PBE+D3(BJ) predicts that NbSnS2Se2 [Cm] has a near-Fermi-level density of states (DOS, window half-width ≈ 0.2 eV) of 0.396 states/eV per atom.

GFN1-xTB (tight binding) gives trigonal Si3CGe2 [P3m1, No. 156] (biaxially strained by +2% in the (0001) plane) a near-Fermi-level density of states (DOS, window half-width ≈ 0.2 eV) of 0.047 states/eV per atom, an energy relative to the unstrained structure of 7.050 meV per atom and an average in-plane stress (σ_xx + σ_yy)/2 (tensile > 0) of 3.245 GPa.

optB86b-vdW predicts that orthorhombic ordered W0.5Mo0.5N [Pmm2, No. 25] has a near-Fermi-level density of states (DOS, window half-width ≈ 0.2 eV) of 0.530 states/eV per atom.

r2SCAN+rVV10 predicts that tetragonal InSb [P4/mmm, No. 123] (same cell size and shape as BiSb) has a near-Fermi-level density of states (DOS, window half-width ≈ 0.2 eV) of 0.565 states/eV per atom.